Q: What does r2SCAN give for Fe2Ni9Al (P4/mmm)?
A: The mean Bader basin volume (Fe) is 10.1 Å³, the mean Bader basin volume (Ni) is 11.7 Å³ and the mean Bader basin volume (Al) is 5.1 Å³.

Q: What does r²SCAN+U give for trigonal SrMnAsO6 (No. 149)?
A: The mean Bader basin volume (Sr) is 17.5 Å³, the mean Bader basin volume (Mn) is 6.5 Å³, the mean Bader basin volume (As) is 5.8 Å³ and the mean Bader basin volume (O) is 14.0 Å³.

Task: estimate the r2SCAN result for triclinic La3RuIn (No. 2).
Answer: mean Bader basin volume (La) 27.3 Å³, mean Bader basin volume (Ru) 26.5 Å³ and mean Bader basin volume (In) 38.5 Å³

Task: estimate the r²SCAN+rVV10 result for orthorhombic Sr3In4Bi4 (No. 71).
Answer: mean Bader basin volume (Sr) 22.5 Å³, mean Bader basin volume (In) 29.9 Å³ and mean Bader basin volume (Bi) 44.2 Å³